First-principles data

We ran RPBE//r2SCAN+rVV10 on the reaction HfBr2* + 2 F* → Hf vacancy + HfF2Br2(g) at a top Hf atom (originally bonded to 5 F and 1 O) on amorphous HfO₂ with 6.7 F/nm² (1.19 nm² cell) (remark: not checked against measurements; a state may be metastable; one patch of a glass that a learned potential made; the surface is metastable, as it has a lower form) and found that its energy change on desorption of the etch product is 1.12 eV. We ran RPBE//r2SCAN+rVV10 on the reaction Zn(SCH3)2* + 2 H* (on O) → Zn vacancy holding 2 H + Zn(SCH3)2(g) at a top Zn atom (originally bonded to 3 O) on bare (101̄0) surface of wurtzite ZnO (1.34 nm² cell) (remark: not checked against measurements; a state may be metastable) and found that its energy change on desorption of the etch product is 1.80 eV. When the reaction La(NH3)* + 3 Cl* → La vacancy + LaCl3(NH3)(g) at a top La atom (originally bonded to 8 Cl) on (101̄0) surface of LaCl₃ (1.96 nm² cell) is calculated with r2SCAN+rVV10 (remark: not checked against measurements), the energy change on desorption of the etch product is 4.90 eV. When the reaction Al(NH3)2* + 3 F* → Al vacancy + AlF3(NH3)2(g) at a top Al atom (originally bonded to 3 O and 3 F) on fluorinated α-Al2O3(0001), with 15.3 F per nm² (1.37 nm² cell) is calculated with HSE06-D3(BJ)//r2SCAN+rVV10 (remark: not checked against measurements), the energy change on desorption of the etch product is 2.24 eV. We ran HSE06-D3(BJ)//r2SCAN+rVV10 on the reaction Y(acac)2* + F* → Y vacancy + YF(acac)2(g) at a top Y atom (originally bonded to 3 O and 3 F) on Y₂O₃(111) (bixbyite, Ia-3, fluorinated surface, 3.1 F/nm²) (1.94 nm² cell) (remark: not checked against measurements; a state may be metastable) and found that its energy change on desorption of the etch product is 7.12 eV. When the reaction In(C2H5)3* → In vacancy + In(C2H5)3(g) at a top In atom (originally bonded to 6 F) on InF3(01-12) (1.17 nm² cell) is calculated with RPBE//r2SCAN+rVV10 (remark: not checked against measurements; a ligand is more a radical than an anion; a state may be metastable; electrons also move or pair; its electronic state is in doubt), the energy change on desorption of the etch product is -0.13 eV. We ran r2SCAN+rVV10 on the reaction Pb* + 2 F* → Pb vacancy + PbF2(g) at a top Pb atom (originally bonded to 7 F) on β-PbF₂(111) surface (1.35 nm² cell) (remark: not checked against measurements; the vacancy's form may be peculiar to r2SCAN+rVV10) and found that its energy change on desorption of the etch product is 2.88 eV. We ran ωB97M-V//r2SCAN+rVV10 on the reaction Al(hfac)3* → Al(hfac)3(g) at the added Al atom (originally bonded to 5 F) on defective α-AlF₃(011̄2) surface with one AlF₃ added as an ad-unit (1.92 nm² cell) (remark: not checked against measurements; a state may be metastable) and found that its energy change on desorption of the etch product is 3.36 eV. We ran ωB97M-V//r2SCAN+rVV10 on the reaction Ga(CH3)* + 2 F* → GaF2(CH3)(g) at the added Ga atom (originally bonded to 6 F) on GaF₃(011̄2) with an extra GaF₃ formula unit (2.01 nm² cell) (remark: not checked against measurements) and found that its energy change on desorption of the etch product is 2.84 eV. When the reaction ZrCl* + 3 F* → Zr vacancy + ZrF3Cl(g) at a top Zr atom (originally bonded to 6 F) on β-ZrF₄(1̄11) surface (1.80 nm² cell) is calculated with RPBE//r2SCAN+rVV10 (remark: not checked against measurements), the energy change on desorption of the etch product is 0.40 eV. When the reaction Ni(CO)* + 2 Cl* → Ni vacancy + NiCl2(CO)(g) at a top Ni atom (originally bonded to 5 Cl) on NiCl2(10-14) (1.44 nm² cell) is calculated with ωB97M-V//r2SCAN+rVV10 (remark: not checked against measurements; another spin state is close in energy), the energy change on desorption of the etch product is 3.51 eV. We ran HSE06-D3(BJ)//r2SCAN+rVV10 on the reaction Al(CH3)3* → Al vacancy + Al(CH3)3(g) at a top Al atom (originally bonded to 4 F and 2 O) on amorphous AlOF (in a rebuilt form of the surface, 1.39 nm² cell) (remark: not checked against measurements; a state may be metastable; one site of one small amorphous model) and found that its energy change on desorption of the etch product is 2.33 eV. When the reaction HfCl4* → HfCl4(g) at the added Hf atom (originally bonded to 6 F) on HfF₄(100) with an extra HfF₄ formula unit (1.52 nm² cell) is calculated with r2SCAN+rVV10 (remark: not checked against measurements; a state may be metastable), the energy change on desorption of the etch product is 1.63 eV. When the reaction Hf(acac)4* → Hf vacancy + Hf(acac)4(g) at a top Hf atom (originally bonded to already come out onto the surface, 6.3 Å from its site, and has 6 F) on fluorinated monoclinic HfO2(-111), with 18.3 F per nm² (in a rebuilt form of the surface, 1.31 nm² cell) is calculated with RPBE//r2SCAN+rVV10 (remark: not checked against measurements; a state may be metastable; crowded by its periodic images; the surface has many rebuilt forms, and lower ones may exist; the surface is metastable, as it has a lower form), the energy change on desorption of the etch product is -0.99 eV. We ran RPBE//r2SCAN+rVV10 on the reaction Sn(OCH3)* + 3 F* → Sn vacancy + SnF3(OCH3)(g) at a top Sn atom (originally bonded to 6 F) on (001) surface of SnF₄ (1.65 nm² cell) (remark: not checked against measurements) and found that its energy change on desorption of the etch product is 1.45 eV. We ran r2SCAN+rVV10 on the reaction Cd* + 2 F* → Cd vacancy + CdF2(g) at a top Cd atom (originally bonded to 7 F) on (111) surface of CdF₂ (1.50 nm² cell) (remark: not checked against measurements) and found that its energy change on desorption of the etch product is 4.79 eV.